{"compound": "Cd2SnZnO4", "space_group": "Amm2", "system": "at 6 GPa", "method": "LDA", "calculated bandgap energy [eV]": 0.21}
{"compound": "Mo1 Nb1 Se8 W2", "space_group": "Pmm2, No. 25", "system": "(010) in-plane biaxial strain of +0.75%", "method": "r2SCAN+D3(BJ)", "calculated bandgap energy [eV]": 0.00}